crystal & space group & system & theory & remark & ΔE$_{f}$ [eV] \\
\hline
Ga2TeSe & R3m & neutral Ga vacancy (next to 1 Ga and 3 Te), 28-atom cell, from the pure elements & MACE-MPA-0 (machine-learned potential) & doubtful: it includes the strain energy of another functional's geometry & 1.81 \\